At the vdW-DF2 level, a film with its surfaces parallel to the (010) planes of Pt₅Ni (about 12 Å thick, with Ir for the outermost Pt) shows a WF of 5.96 eV.
At the HSE level, rhombohedral barium bismuth oxide(112̄0) surface (space group R3̄, no. 148) (9.3 Å film) shows a valence band maximum below the vacuum level of 5.54 eV.